DFT results

Task: estimate the HSE06 result for a Si atom (bonded to 4 N at 1.73 to 1.74 Å; 5.5 Å into the amorphous Si3N4 from the interface) in a stack of Si3N4/Si(111) stack (remark: one small model of the interface).
Answer: q_Si (IAO, ground state) 1.47 e

Q: What does r²SCAN give for a Ni_Ta center in Ta4N3 (I4/mmm, no. 139) (an ordered alloy, the lowest of the inequivalent sites)?
A: The partial charge on nickel from Bader analysis is -0.09 e, the μ(Ni) is 0.0 μB, the Ω_rel is -1.2 Å3, the closest Ni-N contact is 2.36 Å and the closest Ni-Ta contact is 2.57 Å.

Task: estimate the harmonic transition-state theory on optB88-vdW//rev-vdW-DF2 result for (CH3)3CNH2(ad) → CH3C(CH2)(CH3)NH2(ad) + H(ad) on β-Mo2N(001) (Mo/N-terminated) (remark: the same calculation in rev-vdW-DF2 missed its lab check on barriers).
Answer: base-10 logarithm of the forward reaction rate constant in s⁻¹ at 200 °C 5.8, base-10 logarithm of the forward reaction rate constant in s⁻¹ at 300 °C 6.9, base-10 logarithm of the forward reaction rate constant in s⁻¹ at 400 °C 7.7, log10 of the backward rate constant in site⁻¹ s⁻¹ at 300 °C and unit coverages 5.2 and log10 of the reaction probability per gas-surface collision at 300 °C 0.0

Task: estimate the ωB97M-V/SMD//B3LYP-D4 result for the first activated complex in the rupture of the Si-O bond of the SiO2 model cluster Si(OH)3-OSiH3 by the F⁻ anion in aqueous medium (1 further explicit water, etchant at 1 mol/L, associative path; at this point: Si-F forms).
Answer: Wiberg index of the scissile Si–O bond to the leaving group 0.63, IAO charge on the central Si atom 1.91 e, intrinsic atomic orbital (IAO) charge of the departing oxygen -1.04 e and Wiberg index for the partially formed Si-F bond 0.21

Q: What does PBE0-D3(BJ)//ωB97X-D3(BJ) give for the gas-phase ion-pair formation e⁻ + Ru(C6H6)(cod) → Ru(cod)⁻ + C6H6⁺ + e⁻ (cod: 1,5-cyclooctadiene) (remark: not checked against measurements)?
A: The thermochemical threshold at 0 K is 11.31 eV.

Task: estimate the HSE06+rVV10 on r2SCAN+rVV10 geometries result for one Pb atom on a perfect, vacancy-free 1H-WS2 ML sheet (freestanding) (remark: not checked against measurements; assumes that the spin changes freely).
Answer: penetration barrier through the sheet from the landing site 7.87 eV

Q: What does rev-vdW-DF2 give for Ru(EtCp)(dmpd) adsorbed on Ru(0001) precovered with 1.3 (EtCp) per nm² (1.59 nm² cell, dmpd: 2,4-dimethylpentadienyl)?
A: The shortest C–Ru bond length between adsorbate and surface is 2.34 Å, the d_max(Ru-C) within the adsorbate is 2.31 Å and the length of the longest C-C bond within the adsorbed species is 1.53 Å.

Q: What does DD-RSH-CAM give for Ge on Hf's site in 1T-HfS2 (P-3m1)?
A: The r_min(Ge–S), charge state q = +2 is 2.22 Å, the off-center displacement of Ge (charge state +2) is 0.79 Å, the r_min(Ge–S), charge state q = 0 is 2.41 Å, the off-center displacement of Ge (charge state 0) is 0.01 Å, the r_min(Ge–S), charge state q = -1 is 2.47 Å and the off-center displacement of Ge (charge state -1) is 0.01 Å.

Q: What does HISS give for missing O atom with S added, near the boundary of amorphous HfO2 on amorphous In3GaZn2O8 (0.5 Å into the amorphous In3GaZn2O8 from interface 1) (remark: one site in one model; includes a wider rearrangement of the stack; the same calculation in HSE06 missed its lab check)?
A: The thermodynamic transition level ε(+4/0) relative to the valence band maximum of amorphous In3GaZn2O8 is 1.92 eV.

Task: estimate the LDA result for polar orthorhombic (Pca21) HfO2 with Sr on 3.12% of the cation sites and compensating vacancies on 1.56% of the O sites ((111) film at -1% biaxial strain, one quasi-random Hf31SrO63 cell, lowest unconstrained path found for polarization reversal in 32 formula units) (remark: not checked against measurements).
Answer: polarization switching barrier 39.2 meV per formula unit

Task: estimate the HSE06 ΔSCF on r2SCAN geometries result for an O atom (neighbours Zn at 1.88 Å (which has 3 O), Zn at 2.06 Å (4 O), Zn at 2.06 Å (4 O), In at 2.19 Å (6 O)) in amorphous In-Zn mixed oxide with a molar In-to-Zn ratio of 1:3 (defect-free, quenched sample 4) (remark: not checked against measurements; a learned potential made the glass).
Answer: oxygen 1s core-level binding energy minus its mean value in the film without defects 0.17 eV

Q: What does HSE06 on r2SCAN geometries give for an O atom (bonded to 1 In, 1 Ga and 1 Zn; 3.84 Å from the defect) at interstitial H (charge -1; as H on metal; nearest metals Zn at 1.7 Å, In at 2.0 Å, Zn at 2.1 Å, Ga at 2.7 Å and Ga at 3.4 Å) in a-InGaZnO4 cooled at a rate of 270 × 10¹² K/s (remark: such values missed their lab check; a learned potential made the glass; usually not the lowest form at this charge)?
A: The electric quadrupole coupling constant C_Q of the O-17 nucleus is -5.84 MHz.

Task: estimate the PBEsol with a finer k-mesh on r2SCAN+rVV10 geometries result for a shorted MIM capacitor with a wurtzite AlN(0001) dielectric and Ta(111) electrodes (8 cation planes thick, bcc Ta strained to fit the film, abrupt single-domain model) (remark: the same calculation in r2SCAN+rVV10 missed its lab check; an electrode reconstructed; includes any change in the interface's bonding).
Answer: switching-induced shift of the electron injection barrier (P away from minus toward the electrode) -0.08 eV

Q: What does r2SCAN+rVV10//rev-vdW-DF2 give for the reaction MoHCp(CO)3* + O* → MoH(cyclo[CCHCHCHCH])(CO)3* + OH* on Mo(110) (remark: the same calculation in rev-vdW-DF2 missed its lab check; a much lower path may exist)?
A: The ΔE‡ from the separately adsorbed reactants is 3.17 eV.

Q: What does r2SCAN+rVV10 give for the reaction O-H* + Hf(NMe2)4 → O-Hf(NMe2)3* + HNMe2 (first ligand exchange) on hydroxylated monoclinic HfO2(001), with 7.6 bridging OH per nm² (1.06 nm² cell)?
A: The change in zero-point energy on adsorption, before reaction is 0.02 eV and the zero-point correction to ΔE_rxn, from the separated reactants to the separated products is 0.00 eV.

Q: What does transition-state theory on r2SCAN+rVV10 give for the reaction BH* → B* + H* (decomposition of an adsorbed fragment; the group's H moves to a surface Ge atom that is two bonds from its site) bridging the two atoms of one dimer (Ge and Ge) on otherwise clean silicon (001)-(2×1) surface whose top atomic layer is germanium (2.36 nm² cell) (remark: this method missed its lab check on barriers)?
A: The base-10 logarithm of the barrier-crossing rate constant in s⁻¹ at 400 °C is 1.0, the base-10 logarithm of the barrier-crossing rate constant in s⁻¹ at 600 °C is 3.8, the base-10 logarithm of the barrier-crossing rate constant in s⁻¹ at 800 °C is 5.6 and the base-10 logarithm of the barrier-crossing rate constant in s⁻¹ at 1000 °C is 6.9.